Computed values

* LiNbO3-type LiTaO3, Br-on-O substitution: DD-RSH-CAM (remark: a further charge may be stable; this method missed its lab check) highest stable charge 5 e, lowest stable charge 0.00 e
* Bi3SbTe6 (R-3m), Li interstitial defect, an ordered alloy: HSE06 (remark: a lower state may be missing; this method missed its lab check) highest stable charge 1 e, lowest stable charge 0.00 e
* Al2SbAs (P-4m2), Te on Sb's site, an ordered alloy: DD-RSH-CAM (remark: this method missed its lab check) highest stable charge 1 e, lowest stable charge 0.00 e
* Mg3CdTe4 (P-43m), Cu interstitial defect, an ordered alloy: DD-RSH-CAM (remark: a lower state may be missing; a further charge may be stable; this method missed its lab check) highest stable charge 1 e, lowest stable charge -1 e